Simulation summary

| Crystal | Symmetry | Case | Theory | Remark | Result | observed |
|---|---|---|---|---|---|---|
| Hf1 S1 Se1 | C2/m | - | r²SCAN+D3(BJ) | - | computed band gap Eg 0.91 eV | - |
| C2 Si1 Ti1(11-20) slab | R3m | 9.5 Å thick | HSE06 | - | electron affinity 3.13 eV | - |
| SnSiO4 | Pmn21 | (100) surface, 4.5 Å film | RPBE | - | work function 6.64 eV | - |
| Mn1 P2 Ti1 | P-3m1 | - | PBE | - | density of states N(E) averaged over approximately EF ± 0.4 eV 0.716 states/eV per atom; DOS spin polarization near EF -13.93 %; largest on-site spin moment 2.245 Bohr magnetons | - |
| Bi1 Mg1 O6 Sb1 | P4_2nm | - | r2SCAN | - | average electron effective mass 0.25 m₀ | - |
| CdHgSTe | P3m1 | - | PBE | - | volume per atom 31.3 Å³ per atom | - |
| YSc3In2P5N | C2/m | - | MACE-MPA-0 (machine-learned potential) | - | G_VRH 41.29 GPa; aggregate Young's modulus Y (VRH) 106.2 GPa; largest normal-mode wavenumber at the simulation cell's Brillouin-zone center 478.0 cm⁻¹ | - |
| C2 W1 Zr1(11-20) slab | P-6m2 | 6.2 Å thick | r2SCAN | - | density of states N(E) averaged over approximately EF ± 0.2 eV 0.497 states/eV per atom | - |
| C15 HfZn2 | - | Hf-site Zr (Zr_Hf), sublattice concentration 1/8 | PBEsol | - | substitutional energy -0.22 eV | - |
| GeSiN2O | P21 | (100) surface, 4.8 Å film | HSEsol | - | computed direct gap Eg,dir 4.281 eV | - |
| Nb1 Ta1 Te8 | P422 | - | PET-MAD-S 1.6 (machine-learned potential) | - | Debye temperature from elastic constants 174.5 K | - |
| VSe2 | P-3m1 | sheet, 1 layer | rev-vdW-DF2 | - | density of states N(E) averaged over approximately EF ± 0.2 eV 0.862 states/eV per atom | - |
| zinc tungstate | C2/c | - | LDA | - | heat of formation -2.27 eV per atom | ZnWO4 (monoclinic, P2/c): formation enthalpy -1230.9 kJ/mol, or -2.1262 eV/atom (298 K) |
| Hf1 O6 Pb2 Ti1 | Pmm2 | - | PBE | - | computed largest Eg near the Fermi energy 2.290 eV; computed E_LUMO − E_HOMO 2.290 eV | - |
| ScGaAlN3 | Imm2 | - | optB88-vdW | - | computed band gap Eg 1.71 eV | - |
| Ge2 Mo1 Si2 Ta1 | I4_1md | - | PBE | - | heat of formation -0.27 eV per atom | - |
| V2MnFe | P4/mmm | neutral V vacancy, 32-atom cell | PBE | - | density of states N(E) averaged over approximately EF ± 0.4 eV 0.783 states/eV per atom; DOS spin polarization near EF 8.18 %; largest on-site spin moment 0.243 Bohr magnetons | - |
| WMo2 | P-3m1 | - | PBEsol | - | density of states N(E) averaged over approximately EF ± 0.4 eV 0.607 states/eV per atom | - |
| tetragonal tungsten disilicide(001) slab | - | 7.8 Å thick | PBE | - | density of states N(E) averaged over approximately EF ± 0.2 eV 0.620 states/eV per atom | - |
| Al1 Cr3 Ga1 Mn1 | P4mm | - | PET-OMat-S (machine-learned potential) | - | heat of formation -0.11 eV per atom | - |
| Ga2 Se1 Te1 | R3m | 2D slab, 2 monolayers | PBE+D3(BJ) | - | average electron effective mass 0.14 m₀ | - |
| GeSi5N8 | Pm | neutral N vacancy (site 3 of 8), 28-atom cell | RPBE+D3 | doubtful | total spin moment per cell 0.499 Bohr magnetons; largest on-site spin moment 0.109 Bohr magnetons | - |
| Cl2 N2 Ti1 Zr1 | P2/m | 2D slab, 2 monolayers | LDA+U | doubtful: it includes the strain energy of another functional's geometry | cleavage energy Ecl 0.13 J/m2 | - |
| Al2 As1 P1 | R3m | (0001) biaxial strain ε = +1% (a {111} plane of the underlying cubic structure) | HSEsol | - | computed largest Eg near the Fermi energy 2.045 eV; computed E_LUMO − E_HOMO 2.045 eV | - |